We ran PBEsol on substitutional indium on the aluminum site (9-fold site) in RuAl3 (P42/mnm, #136) (1 in 24) and found that its substitutional energy is 0.70 eV. We ran HSE06 on substitutional antimony on the molybdenum site in TaMoN (P4/nmm, #129) (1 in 8) (remark: doubtful: it includes the strain energy of another functional's geometry) and found that its substitutional energy is 2.98 eV.